Calculated properties

NV2 [P-31m, No. 162], diffusion of interstitial tungsten
functional: RPBE on r2SCAN geometries
remark: not checked against measurements
E_int − E_min, with E_int for the true interstitial and E_min for the lowest-energy form, on a host site: 0.53 eV